Calculated properties

Al<sub>2</sub>O<sub>3</sub> [C2/c] by DFT (PBEsol) => lowest optical-branch frequency at the BZ center (negative for an imaginary mode) 189.7 1/cm, mean clamped-ion dielectric constant 2.721, n<sub>∞</sub> (orientational average) 1.650 [observed: Al2O3 (phase not stated): electronic permittivity 3.1 (square of refractive index); Al2O3 (rhombohedral, R-3c): refractive index 1.75 (293 K)]
SnSi<sub>5</sub> [Imm2], -3% equibiaxial strain in (001), other strain components zero by DFT (PBEsol) => lowest optical-branch frequency at the BZ center (negative for an imaginary mode) 66.90 1/cm
ScZnAlO<sub>4</sub> [R3m] by DFT (PBEsol) => lowest optical-branch frequency at the BZ center (negative for an imaginary mode) 94.17 1/cm
BN [P-6m2], under uniaxial strain of +3% in the [11-20] direction, other dimensions fixed by rev-vdW-DF2 => lowest optical-branch frequency at the BZ center (negative for an imaginary mode) 49.21 1/cm
FePdB [Ima2] by PET-OMat-S (machine-learned potential) => lowest optical-branch frequency at the BZ center (negative for an imaginary mode) -189.4 1/cm
Ge<sub>4</sub>Si [I-4m2] by DFT-LDA => lowest optical-branch frequency at the BZ center (negative for an imaginary mode) 67.31 1/cm
TaS<sub>2</sub>, free-standing 2D crystal, under an in-plane biaxial strain of +1.2% by DFT (PBE) => lowest optical-branch frequency at the BZ center (negative for an imaginary mode) 211.5 1/cm
As2Te3, sheet, +1.5% uniaxial strain along a shortest lattice vector by PET-MAD-S 1.6+D3(BJ) (machine-learned potential) => lowest optical-branch frequency at the BZ center (negative for an imaginary mode) 25.24 1/cm
SnGeO<sub>4</sub> [Cmmm], +1% (001) biaxial strain by rigid-ion Morse (force field) => lowest optical-branch frequency at the BZ center (negative for an imaginary mode) 168.2 1/cm
zinc-blende GaN, -1.2% (110) biaxial strain by PET-OMat-S (machine-learned potential) => lowest optical-branch frequency at the BZ center (negative for an imaginary mode) 523.0 1/cm
Al<sub>3</sub>SbAs<sub>2</sub> [P3m1] by DFT (PBEsol) => lowest optical-branch frequency at the BZ center (negative for an imaginary mode) 50.33 1/cm
K3NaS2O8 [P-3m1] by DFT (PBEsol) => lowest optical-branch frequency at the BZ center (negative for an imaginary mode) 36.06 1/cm, mean clamped-ion dielectric constant 2.371, n<sub>∞</sub> (orientational average) 1.540, n<sub>e</sub> − n<sub>o</sub> 0.014 [observed: refractive index 1.498 (aphthitalite, at 589 nm, along c), size of the birefringence 0.006 (glaserite)]